DFT results

According to r2SCAN+rVV10, monoclinic rhodium tetrafluoride (space group P21/c, No. 14) has a F_vib including zero-point energy at 50 K of 60 meV atom⁻¹, a F_vib including zero-point energy at 100 K of 58 meV atom⁻¹, a F_vib including zero-point energy at 200 K of 47 meV atom⁻¹, a F_vib including zero-point energy at 298 K of 28 meV atom⁻¹, a F_vib including zero-point energy at 600 K of -68 meV atom⁻¹ and a F_vib including zero-point energy at 1000 K of -250 meV atom⁻¹.